Compound	Space group	Case	Method	Remark	Result
CdO$_{2}$Rb$_{2}$	No. 72	-	r2SCAN	-	calculated density 4.920 g/cc; mean nearest-neighbour distance 2.446 Å; unit cell dimension a 6.482 Å; b-axis lattice constant 10.88 Å; c lattice constant 6.038 Å; avg. NN distance at the Cd site (4 neighbors) 2.232 Å
MgZn3S3Se	Amm2	-	r2SCAN+rVV10	-	volume 21 Å³/atom
HfTiNi4	F-43m	-	vdW-DF2	doubtful: it includes the strain energy of another functional's geometry	formation enthalpy -0.3 eV per atom
Ba$_{2}$Lu$_{2}$O$_{5}$	No. 123	(001) biaxial strain, ε = +3%	r2SCAN	-	unit cell dimension a 4.436 Å; c lattice constant 8.133 Å; calculated density 7.309 g/cc; mean nearest-neighbour distance 2.333 Å; distance from barium to the closest atom in its first coordination shell 2.828 Å; first-shell Ba bond distance (max.) 3.204 Å
K3Na6As2P	Immm	+1.5% biaxial strain in the (010) plane	HSE06	-	volume 25 Å³/atom
ordered Cd$_{0.25}$Zn$_{0.75}$Se	No. 160	(11$\bar{2}$0) biaxial strain, ε = -2.4%	HSE06	-	frequency of the lowest Γ-point optical mode (negative values denote imaginary frequencies) 32.95 cm^-1
AuIr$_{2}$Ti	No. 123	-	r2SCAN	-	formation enthalpy -0.5 eV per atom
ordered Mg$_{0.2}$Zn$_{0.8}$	No. 87	lattice parameters set to MgAl$_{4}$ values	PBEsol	-	density of states N(E) averaged over approximately E$_{F}$ ± 0.2 eV 0.363 states/eV per atom; direction-averaged Drude plasma frequency 9.590 eV; ħω_p,ab 9.627 eV; ω$_{p}$ ∥ c 9.514 eV; product of resistivity and electron mean free path, averaged over directions 7.215 10⁻¹⁶ Ω m²; in-plane ρ$_{0}$ × λ (⊥ c) 7.142 10⁻¹⁶ Ω m²
KYSSe	R3m	-	revPBE0	-	calculated VBM–CBM gap 3.8 eV
Ti2VSi2Ge	Cmmm	-	PBEsol	-	intrinsic resistivity at 300 K 55 micro-ohm cm
chromium monocarbide	No. 225	(110) biaxial strain, ε = +0.8%	revTPSS	-	net magnetization 0.8 μB per atom
Sc$_{2}$Si$_{3}$	No. 44	lattice parameters set to Y$_{2}$Si$_{3}$ values	r2SCAN	-	mean nearest-neighbour distance 2.588 Å; mean first-shell distance at the Sc site 3.014 Å
Nb$_{6}$PtV	No. 200	-	r2SCAN	-	unit cell dimension a 5.168 Å; calculated density 9.665 g/cc; mean nearest-neighbour distance 2.645 Å
GaAl2As2Sb	I-4m2	+0.75% uniaxial strain along [100]	DD-r2SCANH	-	calculated VBM–CBM gap 1.6 eV
cesium hexafluoroosmate(V)	No. 148	-3% strain applied along the [1$\bar{1}$00] axis	PBEsol	-	largest local spin magnetic moment μ$_{spin}$ 1.587 μB
K2ThGeSeS3	Pm	-	r2SCAN	-	formation enthalpy -1.5 eV per atom
BaSrH3Br	C2/m	-	r2SCAN+D3(BJ)	-	hole effective mass (harmonic mean over directions) 0.390 m₀; highest phonon frequency at q = 0 for the cell used in the calculation 1031 cm^-1; E$_{mix}$ (ref. Ba$_{2}$H$_{3}$Br and Sr$_{2}$H$_{3}$Br, both P$\bar{3}$m1) 7.556 meV/atom
BiPS$_{3}$SbSc$_{6}$	No. 5	-	WC	-	density of states N(E) averaged over approximately E$_{F}$ ± 0.4 eV 0.445 states/eV per atom
Ca$_{2}$MgS$_{3}$	No. 71	-	r2SCAN	without LO-TO splitting	highest Γ-point phonon frequency 286 cm^-1
Ni$_{2}$Ti	No. 63	-	PBEsol	-	polycrystalline shear wave velocity 2.847 km s⁻¹; Debye temperature Θ$_{D}$ from the average sound velocity 417.1 K
CuSSb	No. 62	-	BLYP	-	calculated VBM–CBM gap 0.0 eV
CaCdMgSi$_{2}$	No. 119	-	HSE06	-	frequency of the lowest Γ-point optical mode (negative values denote imaginary frequencies) 65.86 cm^-1
Ba$_{2}$CaS$_{4}$Sr	No. 10	-	r2SCAN	-	volume 29 Å³/atom
La$_{7}$Se$_{12}$Y	No. 5	-	PBEsol	-	electron effective mass 0.58 m₀